DFT results

CH₃CH₂I* → CH₃CHI* + H* on Ir(111) precovered with 7.8 Cl/nm², 1.03 nm² cell by rev-vdW-DF2 (remark: the barrier may be too high, as the path starts above the reactants' lowest state; the layer rearranges into a higher form than its reference, and a lower one may exist; the search may have missed a lower arrangement of the layer) => C-H distance in the transition state (breaking bond) 1.48 Å, magnitude of the transition state's imaginary frequency (rigid slab) 734 cm-1, net Bader charge on the adsorbate in the transition state 0.42 e, zero-point correction to the forward barrier -0.15 eV
Rh(acac)3* ⟶ Rh(CH₃C(O)CHC(CH₂)O)(acac)2* + H* over Rh(211) at a precoverage of 0.6 CH₃ nm⁻², 1.78 nm² cell, acac: acetylacetonate by rev-vdW-DF2 => C-H distance in the transition state (breaking bond) 1.43 Å, magnitude of the transition state's imaginary frequency (rigid slab) 684 cm-1, net Bader charge on the adsorbate in the transition state -0.52 e, zero-point correction to the forward barrier -0.20 eV